Calculated properties

| formula | space group | method | remark | energy of mixing from Ta2RuCo5 and Ta2RuNi5 in the Cmmm structure [meV/atom] |
|---|---|---|---|---|
| Ta2RuCo3Ni2 | Cmmm | rev-vdW-DF2 | doubtful: it includes the strain energy of another functional's geometry | 1.369 |